DFT results

With DFT (r2SCAN), we obtain for Cu<sub>4</sub>Zr<sub>3</sub>Si<sub>4</sub> (space group Immm, No. 71) an enthalpy of formation of -0.62 eV/atom.

With r2SCAN+rVV10, we obtain for CuTl<sub>2</sub>S<sub>6</sub> (space group C2/c, No. 15) an enthalpy of formation of -0.12 eV/atom.

Calculations on NpNaRb<sub>2</sub>F<sub>6</sub> (space group P-1, No. 2) with DFT (r2SCAN) yield an enthalpy of formation of -3.39 eV/atom.

Calculations on ZrY<sub>2</sub> (space group I4/mmm, No. 139) with DFT (r2SCAN) yield an enthalpy of formation of 0.13 eV/atom.

Calculations on BaLa5Ag6 (space group Cmmm) with DFT (r2SCAN) yield an enthalpy of formation of -0.24 eV/atom.

With DFT (r2SCAN), we obtain for RuNi<sub>3</sub>La<sub>2</sub>Sb<sub>4</sub> (space group P-4m2, No. 115) an enthalpy of formation of -0.69 eV/atom.

Calculations on Al<sub>8</sub>PtSc<sub>2</sub> (space group P4/mmm, No. 123) with DFT (r2SCAN) yield an enthalpy of formation of -0.60 eV/atom.

With DFT (r2SCAN), we obtain for Mg2RhIrO8 (space group Cmmm) an enthalpy of formation of -1.39 eV/atom.

Calculations on Sn<sub>2</sub>Al<sub>3</sub>MnLa<sub>3</sub> (space group P-62m, No. 189) with DFT (r2SCAN) yield an enthalpy of formation of -0.60 eV/atom.

Calculations on Ga<sub>6</sub>Ir<sub>7</sub>Zr<sub>4</sub> (space group Im-3m, No. 229) with DFT (r2SCAN) yield an enthalpy of formation of -0.81 eV/atom.

With r2SCAN+rVV10, we obtain for Sn<sub>3</sub>SrI<sub>8</sub> (space group R-3m, No. 166) an enthalpy of formation of -0.87 eV/atom.

Calculations on YLa<sub>4</sub>P<sub>5</sub> (space group I4/m, No. 87) with r2SCAN+rVV10 yield an enthalpy of formation of -1.81 eV/atom.